DFT results

We ran GGA-PBEsol on Sc-site La (7-fold site) in Ir3 Sc4 (space group R-3m) (1 in every 16 substituted) and found that its density of states N(E) averaged over approximately E_F ± 0.4 eV is 0.474 states/eV per atom.

We ran r²SCAN on Zn-site Mg in Au3 Y4 Zn1 (space group P4/mmm) (1 in every 4 substituted) and found that its density of states N(E) averaged over approximately E_F ± 0.4 eV is 0.617 states/eV per atom.

We ran HSE06+D3(BJ) on ordered HfS0.5Te1.5 (space group C2/m) and found that its density of states N(E) averaged over approximately E_F ± 0.4 eV is 0.104 states/eV per atom.

We ran HSE06 on a neutral Sb vacancy (site 2 of 2) in Bi1 Sb5 Sr8 (space group I-4) (cell size N_atoms = 28) and found that its density of states N(E) averaged over approximately E_F ± 0.4 eV is 0.362 states/eV per atom.

When neutral Cu on the Al site (site 2 of 4) in Ag1 Al8 Cu1 Rh2 (space group P-1) (cell size N_atoms = 24) is calculated with HSE06, the density of states N(E) averaged over approximately E_F ± 0.4 eV is 0.185 states/eV per atom.

We ran r²SCAN on As-site Ge in Al3 As1 In1 N3 (space group Pm) (1 in every 4 substituted) and found that its density of states N(E) averaged over approximately E_F ± 0.4 eV is 0.128 states/eV per atom.

We ran r2SCAN+rVV10 on Ti-site Pb in O1 Ti6 (space group C2/m) (1 in every 24 substituted) and found that its density of states N(E) averaged over approximately E_F ± 0.4 eV is 0.864 states/eV per atom.

We ran optB86b-vdW on a neutral B vacancy in Zr2MoB6 (space group P6/mmm) (27-atom cell) and found that its density of states N(E) averaged over approximately E_F ± 0.4 eV is 0.295 states/eV per atom.